DFT results

Q: What does r2SCAN give for BaMg₂Ru₂O₇ in I4/mmm, no. 139?
A: The field gradient Vzz (Ba) is -5.58 ×10²¹ V/m², the field gradient's asymmetry (Ba) is 0.00, the quadrupole coupling size (Ba) is 31.8 MHz, the highest NQR line (Ba) is 15.9 MHz, the field gradient Vzz (Mg) is 1.17 ×10²¹ V/m² and the field gradient's asymmetry (Mg) is 0.00.

Q: What does r2SCAN give for ZrIr₃B₄ in P6₃/m, no. 176?
A: The field gradient Vzz (Zr) is 0.89 ×10²¹ V/m², the field gradient's asymmetry (Zr) is 0.00, the quadrupole coupling size (Zr) is 3.80 MHz and the highest NQR line (Zr) is 1.14 MHz.